DFT results

1. SiH₂I adsorbed on (112)-oriented, Si-terminated tetragonal MoSi₂ after prior adsorption of 19.4 Mo atoms/nm², 1.24 nm² of surface per periodic cell: rev-vdW-DF2 (remark: the surface itself rearranges; an adsorbed state may be short-lived) d(Si_ads–Mo_surf), shortest 2.44 Å, d(H_ads–Mo_surf), shortest 1.92 Å, d(I_ads–Mo_surf), shortest 2.83 Å, longest intra-adsorbate Si-H bond length 1.67 Å, d(Si–I) in the adsorbate 2.67 Å
2. substitutional nitrogen impurity (N_O) in an amorphous oxide of In and Zn in the atomic ratio 2:1, O site, d(O–In) = 2.11, 2.14, 2.16 Å and d(O–Zn) = 2.39 Å in the defect-free cell: r2SCAN (remark: a learned potential made the glass; not checked against measurements, and a related check on crystals missed; one site in one model; in a larger cell the conduction band may take its electrons) incorporation energy of ½N₂ into the O vacancy (initial charge 0, final charge -1, Fermi energy at the CBM, negative if exothermic) 1.62 eV, incorporation energy of ½N₂ into the O vacancy (initial charge +2, final charge -1, Fermi energy at the CBM, negative if exothermic) 3.85 eV
3. CH₃C(CH₂)OH/RuAl(100) (Al-terminated): detailed balance with unit sticking on optB88-vdW//rev-vdW-DF2 (remark: the same calculation in rev-vdW-DF2 missed its lab check on binding energies) log₁₀ of the desorption rate coefficient in s⁻¹ at 200 °C 2.4, log₁₀ of the desorption rate coefficient in s⁻¹ at 300 °C 5.1, log₁₀ of the desorption rate coefficient in s⁻¹ at 400 °C 7.0
4. gaseous C6HF5, name: pentafluorobenzene: binary-encounter-Bethe (BEB) theory on Hartree-Fock orbitals with an ωB97M-V threshold peak electron-impact total ionization cross section (TICS) 13.3 Å²